First-principles data

Formula & Symmetry & Case & Method & Remark & Result \\
\hline
ZrAl$_{2}$BaO$_{6}$ & R32, rhombohedral & at a pressure of 1.5 GPa & HSE06@PBE & - & theoretical E$_{g}$ (direct) 5.077 eV \\
Pb$_{4}$Na$_{9}$ & Cmcm, orthorhombic & - & DFT-r2SCAN & - & average volume per atom 29.2 Å³ per atom \\
Si4C3Ge & P63mc & - & DFT-HSE06 & - & theoretical E$_{g}$ (direct) 0.640 eV \\
B2 W$_{0.5}$Mo$_{0.5}$ & - & - & DFT-PBEsol & - & average volume per atom 15.5 Å³ per atom \\
ordered Hf$_{0.25}$Zr$_{0.75}$O$_{2}$ & P$\bar{4}$m2, tetragonal & +3.6% axial strain in the [001] direction & HSE06@PBE & - & theoretical bandgap energy 6.25 eV \\
Sn$_{2}$Fe$_{3}$La & P6/mmm, hexagonal & - & PET-OMat-S (machine-learned potential) & without LO-TO splitting & highest-frequency Γ mode without LO–TO splitting 258 1/cm \\
Mn$_{3}$Ge & Pm$\bar{3}$m, cubic & - & DFT-PBEsol & - & D(E) averaged from about 0.2 eV below to about 0.2 eV above E$_{F}$ 1.105 states/eV per atom; avg. Fermi velocity v$_{F}$ 1.890 10⁵ m/s; spin polarisation near the Fermi level 63.90 % \\
In2NiSn & P3m1 & - & DFT-PBE & - & ΔH$_{f}$ 0.04 eV atom⁻¹ \\
MgZnO2 & P4/mmm & +1.5% uniaxial strain along [110] & DFT-PBEsol & - & mean ε$_{trans}$ -0.443 % \\
Hf3Si3N8 & R-3m & - & HSE06@PBE & - & theoretical bandgap energy 2.56 eV \\
Ag$_{3}$Hg$_{3}$P$_{2}$ & Pmmm, orthorhombic & - & DFT-r2SCAN & - & D(E) averaged from about 0.2 eV below to about 0.2 eV above E$_{F}$ 0.325 states/eV per atom \\
TaHfGe$_{2}$ & P4/mmm, tetragonal & - & rev-vdW-DF2 & - & average volume per atom 19.0 Å³ per atom \\
Co$_{3}$Hf$_{3}$Ge$_{2}$Si & P2$_{1}$/m, monoclinic & - & DFT-PBE & - & largest atomic spin magnetic moment 0.100 Bohr magnetons \\
Ga$_{2}$PdLi & Fm$\bar{3}$m, cubic & at the lattice parameters of LiPdAl$_{2}$ & DFT-PBE & - & D(E) averaged from about 0.2 eV below to about 0.2 eV above E$_{F}$ 0.234 states/eV per atom; avg. Fermi velocity v$_{F}$ 10.47 10⁵ m/s \\
CdAlGaTe4 & I-4 & - & DFT (LDA) & - & harmonic average of the effective mass of holes over crystal directions 0.284 m0 \\
Sb$_{2}$Ga$_{3}$N$_{5}$ & R3m, rhombohedral & - & DFT (LDA) & - & average volume per atom 13.4 Å³ per atom \\
Mg3Sb2 & P-3m1 & on the lattice of Mg3Bi2 & DFT-PBE & - & average nearest-neighbor distance 2.966 Å; average distance from the Sb site to its 7 nearest neighbors 3.049 Å \\
nevskite (BiSe) & - & (0001) plane strained biaxially by -1.6% & PBE+D3(BJ) & - & energy difference ΔE with respect to the unstrained lattice 3.817 meV/atom; average in-plane stress (tensile positive) -1.223 GPa \\
GaBNAs & P$\bar{6}$m2, hexagonal & - & DFT-PBEsol & - & theoretical E$_{g}$ (direct) 0.872 eV \\
WC-type TaN & - & - & PET-OMAD-S (machine-learned potential) & - & single-crystal elastic constant C44 184.1 GPa \\
HgNaAsS$_{3}$ & Cc, monoclinic & - & DFT-PBE & - & ρ 4.394 g/cm³; average nearest-neighbor distance 2.409 Å; a 6.939 Å; cell length b 11.78 Å; unit cell dimension c 7.932 Å; average distance from the Na site to its 4 nearest neighbors 2.877 Å \\
GaMoTa$_{2}$ & Fm$\bar{3}$m, cubic & at the lattice parameters of Ta$_{2}$MoHg & DFT-PBEsol & - & lowest ω$_{opt}$(Γ) (< 0 if imaginary) 62.24 1/cm \\
VCu$_{3}$SeS$_{3}$ & R3m, rhombohedral & under biaxial strain of +2.25% in the (0001) plane, other dimensions fixed & DFT-r2SCAN & - & average nearest-neighbor distance 2.252 Å; min. Cu–1NN distance 2.288 Å; largest Cu–ligand distance in the first coordination shell 2.777 Å \\
NbP & I41md & - & DFT-PBE & - & average volume per atom 16.0 Å³ per atom \\